Computed values

ScAsS3 (Pnma, No. 62)
functional: r²SCAN+rVV10
shear modulus: 22 GPa
Young's modulus: 48 GPa